| formula | symmetry | system | measured | theory | remark | result |
|---|---|---|---|---|---|---|
| amorphous SiO$_{2}$ with 4.1 OH/nm² | - | (1,3-cyclohexadiene)(p-cymene)ruthenium adsorbed on a full inhibitor layer of acetic acid (bound by AcOH + OH* → C2H3O2* + H2O; 3.4 per nm²), less one molecule per cell,, in-plane cell area 1.45 nm², pressure of the gas 10 Pa | - | transition-state theory on HSE06-D3(BJ)//r²SCAN+rVV10 | not checked against measurements; one patch of a glass that a learned potential made; the slab has a lower form; with estimated vibrations | log10 θ$_{mol}$,eq (fractional, non-reactive) at 250 °C -6.4 |
| amorphous HfO$_{2}$ with 6.7 OH/nm² | - | reaction Hf(NMe2)4 → HfC8H24N4(H)* (in which the surface's O-H bond parts, with what it took from the surface in brackets; Hf(NMe2)4 = tetrakis(dimethylamido)hafnium) at a full inhibitor layer of pivalic acid (bound by tBuCOOH + OH* → C5H9O2* + H2O; 3.3 per nm²), in-plane cell area 1.19 nm², pressure of the gas 10 Pa | - | transition-state theory on ωB97M-V//r²SCAN+rVV10 | not checked against measurements; an unconfirmed saddle; one patch of a glass that a learned potential made; with estimated vibrations | log10 of the forward rate constant from the adsorbed state (s⁻¹) at 250 °C -5.4 |
| free pair of neutral phosphorus and potassium atoms | - | b = 0 trajectory on the lowest electronic state found, as a function of relative translational energy | - | scalar-relativistic PBE0 | not checked against measurements | r$_{min}$(E = 1 eV) 2.100 Å; r$_{min}$(E = 3 eV) 1.844 Å; r$_{min}$(E = 10 eV) 1.502 Å; r$_{min}$(E = 30 eV) 1.232 Å; r$_{min}$(E = 100 eV) 0.957 Å; r$_{min}$(E = 300 eV) 0.678 Å |
| cubic Mo | Im$\bar{3}$m, no. 229 | decohesion at a (110) layer of interstitial hydrogen atoms, H coverage 3.56 atoms nm⁻² or 1 per 4 primitive 1×1 cells, no net cell charge, cleavage through a 2.23 Å interlayer gap | - | r²SCAN+rVV10 on r²SCAN geometries | not checked against measurements | energy per unit cross-sectional area to cleave into two relaxed surfaces 5.91 J/m^2 |
| gas-phase reaction AlH(CH3)2 → Al(CH2)(CH3) + H2 | - | - | - | CCSD(T)//PBE0-D3(BJ) | the same calculation in ωB97M-V missed its lab check on main-group barriers | ΔH‡(298 K), single step 286.7 kJ/mol |
| clean RuAl(110) | - | surface Al atom (bonded to 6 Ru and 4 Al, and to C of the adsorbate; level with the adsorbate-free surface's top heavy atom) beside intact adsorbed CH3, coverage = 1.00/nm2 | - | RPBE ΔSCF on r²SCAN+rVV10 geometries | its lab check passed, but had no case like this; its calibration, in a metal, may not carry over | Al 2p3/2 BE (vs. E$_{F}$, one-point calibration to experiment) 72.20 eV |
| AlAs | - | nickel at an interstitial site ($\mathrm{Ni_{i}}$), neutral defects at 1e20 cm⁻³ | - | PBEsol (partly with r²SCAN force constants) + T-matrix and Boltzmann transport | the same calculation in r2SCAN missed its lab check; rough, as an atom is too loosely held to be harmonic | average rate of phonon scattering by defects at 0.5 THz from bond-stiffness changes alone 0.012 ns⁻¹; average rate of phonon scattering by defects at 1 THz from bond-stiffness changes alone 0.27 ns⁻¹; average rate of phonon scattering by defects at 1.5 THz from bond-stiffness changes alone 2.9 ns⁻¹; average rate of phonon scattering by defects at 2 THz from bond-stiffness changes alone 49 ns⁻¹; average rate of phonon scattering by defects at 3 THz from bond-stiffness changes alone 65 ns⁻¹; average rate of phonon scattering by defects at 4 THz from bond-stiffness changes alone 55 ns⁻¹ |
| clean Si(100)-p(2×2) surface with asymmetric dimers | - | C atom (in CH3; bonded to 3 H, and to Si of the surface) of reacted BMe3 (split into C2H6B (on Si) and CH3 (on Si)), coverage = 0.85/nm2 | - | r²SCAN ΔSCF on r²SCAN+rVV10 geometries | not checked against measurements; other products may be lower | core-level C 1s binding-energy shift (relative to C bonded to 3 H and B in gaseous BMe3) -1.00 eV; initial-state part of the C 1s shift (relative to C bonded to 3 H and B in gaseous BMe3) 1.32 eV; final-state (screening) part of the C 1s shift (relative to C bonded to 3 H and B in gaseous BMe3) -2.32 eV |
| gas-phase reaction HfCl4 + Si(O)(OSiH3)2 → Hf(OSiCl(OSiH3)2)Cl3 | - | second reactant: a molecular model of a silanone, which is an Si=O; surface modeled: silica | - | PW6B95-D3(BJ)//ωB97X-D3(BJ) | not checked against measurements | reaction enthalpy ΔH$_{r}$ (298 K) -296.1 kJ/mol |
| the gas-phase dissociation Ga(acac)3 → Ga(acac)2 + acac | - | acac: acetylacetonato | - | PBE0-D3(BJ)//ωB97X-D3(BJ) | not checked against measurements | ΔE$_{diss}$(0 K) 3.99 eV |
| a-OsAl | - | static configuration from a melt quench | - | LDA + Kubo-Greenwood on PBEsol geometries | the same calculation in r2SCAN missed its lab check on glasses; a learned potential made the glass | zero-temperature resistivity 221 μΩ·cm |
| Ni(CH$_{2}$CHCH$_{2}$)(CH$_{2}$CCH$_{2}$)(ads) → Ni(CH$_{2}$CHCH$_{2}$)(ads) + CH$_{2}$CCH$_{2}$(ads) on NiSi$_{2}$(111) with Si termination | - | - | - | optB88-vdW//rev-vdW-DF2 | the same calculation in rev-vdW-DF2 missed its lab check | activation energy (E$_{a}$) relative to the adsorbed reactant state 0.70 eV |
| GaN | - | ruthenium on the gallium site ($\mathrm{Ru_{Ga}}$) | - | HSE06 hybrid DFT | a lower state may be missing; a further charge may be stable | highest stable charge q 2 e; lowest stable net charge -1 e |
| beta-Ga$_{2}$O$_{3}$ | C2/m, no. 12 | axes b < c < a | thermal conductivity 0.2 W/(cm K) (β) | PBEsol (partly with r²SCAN force constants) + Boltzmann transport (3- and 4-phonon and isotope scattering) | not checked against measurements | κ$_{L}$ along a at 300 K 12.7 W m⁻¹ K⁻¹; lattice thermal conductivity along the b axis at 300 K 21.5 W m⁻¹ K⁻¹; lattice thermal conductivity κ$_{L}$ along c* at 300 K 16.8 W m⁻¹ K⁻¹ |
| low-density amorphous InGaZnO$_{4}$ (4.75 g/cm³) | - | Ga atom (bonded to 4 O; 3.65 Å from the defect) at interstitial H (charge -1; as H on metal; nearest metals In at 1.8 Å, Ga at 2.7 Å, Zn at 2.8 Å, Ga at 3.1 Å and In at 3.3 Å) | - | LAK on r²SCAN geometries | such values missed their lab check; a learned potential made the glass; usually not the lowest form at this charge | C_Q (e²qQ/h) of ⁷¹Ga 24.9 MHz |
| orthorhombic Si$_{2}$N$_{2}$O | Cmc2$_{1}$, no. 36 | vacancy–fluorine defect pair ($\mathrm{V_{N}}$–$\mathrm{F_{O}}$), most stable configuration of each charge state | - | HSE06 hybrid DFT | the supercell may bias an open shell's anisotropy; not checked against measurements | P$_{min}$ (q = -1, E$_{F}$ at VBM), lowest principal value of the elastic dipole tensor P$_{ij}$ (P > 0 for expansion) -15.9 eV; second-largest principal value of the elastic dipole tensor P$_{ij}$ at q = -1 with the Fermi level at the valence band edge (positive sign for expansion) -1.4 eV; most positive principal value of the elastic dipole tensor for charge state -1, Fermi level pinned at the VBM (positive for an expansive defect) 4.5 eV |